First-principles data

Within r²SCAN+rVV10, monoclinic GdIrBr6 (C2, no. 5) is found to have a layer electron affinity of 4.21 eV, a layer net moment of 7 μB per formula unit, a layer thickness between outermost nuclei of 3.06 Å, a layer spacing in the crystal of 6.27 Å and a shortest contact between layers of 3.76 Å.
The (1 0 0) facet of tetragonal LaCuOSe (P4/nmm, no. 129) (outermost layer LaCuOSe, subsurface LaCuOSe, from the bulk band edges) was studied in r2SCAN, where its electron affinity equals 1.86 eV.
Ra2B5O9I (Pnn2) was studied in r2SCAN, where its energy above hull equals 8 meV/atom, its cohesive energy equals 6.29 eV/atom, its density equals 5.35 g/cm³ and its formation energy with spin-orbit coupling equals -2.714 eV/atom.
Within r²SCAN+rVV10, rhombohedral Sc(IO3)3 (R-3, no. 148) is found to have a layer electron affinity of 2.53 eV, a layer thickness between outermost nuclei of 2.61 Å, a layer strain when freed of 0.5 %, a layer spacing in the crystal of 4.63 Å and a shortest contact between layers of 2.77 Å.
Within r2SCAN, the (110) surface of Rh2WO6 (P42/mnm) (ending in 3 O over Rh4W2O6) is found to have a tensile surface stress averaged over directions of 0.5 N/m.
Within r2SCAN, trigonal BaSr2MgSi2O8 (P-3m1, no. 164) is found to have a nearest neighbours (Si–O) of 1.60 Å, a nearest neighbours (Mg–O) of 2.08 Å, a nearest neighbours (Sr–O) of 2.38 Å and a nearest neighbours (Ba–O) of 2.81 Å.
Mg on Cu's site in I-Cu2WS4 (I-42m) (in the growth that favours it most) was studied in r²SCAN+rVV10 with HSE06 band edges, where its formation energy with Fermi level at valence band top (charge +1) equals 1.11 eV, its formation energy with Fermi level at valence band top (charge 0) equals 2.54 eV and its formation energy with Fermi level at valence band top (charge -1) equals 4.95 eV.
Within HSE06, Sb on Si's site next to interstitial Si in diamond cubic Si (Fd-3m) (remark: Sb_Si–Si_i(+1) is lower with its parts further apart) is found to have a binding energy (positive if they attract) (Fermi level at mid-gap) of -0.19 eV.
The (0 0 1) facet of perovskite CuSeO3 (Pnma, no. 62) (outermost layer O, subsurface 2 O, from the bulk band edges) was studied in HSE06, where its electron affinity equals 3.87 eV.
Within r2SCAN, the (0001) surface of Zr3Ti2Ga3 (P63/mcm) (ending in half a plane of Ti over Zr3Ga3) is found to have a surface energy of 1.83 J/m².
Within HSE06, a substitutionally disordered alloy of Ta2V0.5Mg0.5O6 (P42/mnm, no. 136) is found to have a computed band gap of 1.62 eV.
A random alloy of Ge0.75Cu0.25Se (Pnma) was studied in r²SCAN+rVV10 (remark: The cell didn't keep the structure that is given, since its atoms moved up to 1.3 Å from their sites, so its values are those of a distorted form), where its mixing energy equals 54.0 meV/atom, its interaction parameter equals 0.576 eV per shared site, its net spin moment equals 0.00 μB/atom, its density equals 5.68 g/cm³ and its volume above Vegard's law equals -2.5 %.